crystal; space group; theory; formation energy [eV per atom]
Y2ScSe3; Immm; DFT-r2SCAN; -1.93